formula; space group; system; method; remark; result
Al4PtRh3; No. 47; -; r²SCAN; -; DOS near EF (about ±0.4 eV) 0.290 states/eV per atom
Al3Ba3Ga2; No. 194; In-on-Ga substitution (InGa), 1 in 8; HISS; -; DOS near EF (about ±0.4 eV) 0.321 states/eV per atom
Sr2IrAuIn4; Amm2; neutral Au-on-Ir antisite, 32-atom cell; HSE; -; DOS near EF (about ±0.4 eV) 0.379 states/eV per atom
Ti4CoCu3; I4mm; neutral Ti vacancy (site 1 of 3), 32-atom cell; HSE; -; DOS near EF (about ±0.4 eV) 0.586 states/eV per atom
gamma-Nb4N3; I4/mmm; -; optB86b-vdW; -; DOS near EF (about ±0.4 eV) 0.409 states/eV per atom
In7Pd3; No. 229; Mg-on-Pd substitution (MgPd), 1 in 12; optPBE-vdW; -; DOS near EF (about ±0.4 eV) 0.242 states/eV per atom
SrCa2In2Ge; Cmcm; neutral In vacancy, 36-atom cell; HSE; -; DOS near EF (about ±0.4 eV) 0.369 states/eV per atom
Sb2VZr6; No. 157; -; HSE03; -; DOS near EF (about ±0.4 eV) 0.687 states/eV per atom
P2Pd7SnTe2; No. 139; Sb-on-Te substitution (SbTe), 1 in 4; HSEsol; doubtful: the average over energy may be far from the value at the Fermi level itself, and can even change the other way; DOS near EF (about ±0.4 eV) 0.287 states/eV per atom
GeRh2SiSr; No. 107; neutral vacancy on the Si sublattice (VSi), 25-atom cell; r²SCAN; -; DOS near EF (about ±0.4 eV) 0.377 states/eV per atom
Cu2GeS3; Imm2; Bi substituting for Ge, 1 in 5; r2SCAN+D3(BJ)-ATM; -; DOS near EF (about ±0.4 eV) 0.298 states/eV per atom
AlAsC2Mn4; No. 187; P-on-As substitution (PAs), 1 in 4; r²SCAN; -; "DOS near EF (about ±0.4 eV) 0.416 states/eV per atom; spin polarisation of the electronic states near the Fermi level -20.51 %; net spin magnetisation per cell 34.77 Bohr magnetons; largest local spin magnetic moment μ_spin 2.325 Bohr magnetons"
Co2Ga2Sn; No. 164; neutral vacancy on the Ga sublattice (VGa), 30-atom cell; GGA-PBEsol; -; "DOS near EF (about ±0.4 eV) 0.817 states/eV per atom; spin polarisation of the electronic states near the Fermi level -4.17 %"
Zr3RhGa5; P31m; neutral Ga-on-Zr antisite, 27-atom cell; HSE; -; DOS near EF (about ±0.4 eV) 0.327 states/eV per atom
La2Pd4AuSb3; P-4m2; neutral Sb interstitial, 30-atom cell; GGA-PBEsol; -; DOS near EF (about ±0.4 eV) 0.457 states/eV per atom
VW3; No. 225; neutral W antisite on the vanadium site (W_V), 32-atom cell; GGA-PBEsol; -; DOS near EF (about ±0.4 eV) 0.436 states/eV per atom
Nb2Pd9Sb; P4/mmm; -; r²SCAN; -; DOS near EF (about ±0.4 eV) 0.641 states/eV per atom
Au5Cu3Sn8; P3m1; neutral N interstitial, 48-atom cell; r2SCAN+SOC; -; DOS near EF (about ±0.4 eV) 0.339 states/eV per atom
CuMg3Y2; No. 166; Ca-on-Y substitution (CaY), 1 in 8; HISS; -; DOS near EF (about ±0.4 eV) 0.615 states/eV per atom
LaZrNi4Ga2; P-6m2; Sn substituting for Ga, 1 in 8; r²SCAN; -; DOS near EF (about ±0.4 eV) 0.670 states/eV per atom
Mo6Cr7; R-3m; Ta substituting for Mo (8-fold site), 1 in 24; r2SCAN+SOC; -; DOS near EF (about ±0.4 eV) 1.027 states/eV per atom
Nb5Se2; No. 139; Sb-on-Nb substitution (SbNb) (8-fold site), 1 in 25; optPBE-vdW; -; DOS near EF (about ±0.4 eV) 0.740 states/eV per atom
F6OsRb2; No. 164; neutral vacancy on the Rb sublattice (VRb), 27-atom cell; MS-B86bl; -; "DOS near EF (about ±0.4 eV) 0.327 states/eV per atom; spin polarisation of the electronic states near the Fermi level -99.78 %; net spin magnetisation per cell 6.999 Bohr magnetons"
PtRhSi; No. 216; neutral Pt antisite on the Rh site (PtRh), 48-atom cell; LDA; -; DOS near EF (about ±0.4 eV) 0.292 states/eV per atom
Al7Ca3Mg2; No. 12; -; r²SCAN; -; DOS near EF (about ±0.4 eV) 0.386 states/eV per atom
Zr3Ag3S8; R-3m; Hf substituting for Zr, 1 in 6; r²SCAN; doubtful: the cells may differ in a second way, such as a distortion that only some of them made, so their differences needn't come from the stated change; DOS near EF (about ±0.4 eV) 0.253 states/eV per atom
AsCu2NiS4; No. 121; Co-on-Cu substitution (CoCu), 1 in 8; HSE; -; DOS near EF (about ±0.4 eV) 0.347 states/eV per atom
Pd12Sc3Sn; No. 123; neutral vacancy on the Pd sublattice (VPd) (site 2 of 5), 32-atom cell; optB88-vdW; -; DOS near EF (about ±0.4 eV) 0.582 states/eV per atom
Ir3Si; No. 140; Pd-on-Ir substitution (PdIr) (13-fold site), 1 in 24; r2SCAN+SOC; -; DOS near EF (about ±0.4 eV) 0.552 states/eV per atom
Co2NiPtB4; Cm; -; r²SCAN; -; "DOS near EF (about ±0.4 eV) 0.404 states/eV per atom; polycrystalline shear modulus in the Voigt-Reuss-Hill approximation 109.7 GPa; isotropic Young's modulus in the Voigt–Reuss–Hill (VRH) scheme 292.9 GPa; Poisson's ratio (Voigt–Reuss–Hill average) 0.335; longitudinal sound speed in the polycrystalline material 6.612 km/s; polycrystalline shear wave velocity 3.294 km/s"
HfNiRuSc; No. 216; Co-on-Ru substitution (CoRu), 1 in 8; GGA-PBEsol; -; DOS near EF (about ±0.4 eV) 0.681 states/eV per atom
Ba3Pt7Sn2; No. 12; -; HISS; -; DOS near EF (about ±0.4 eV) 0.296 states/eV per atom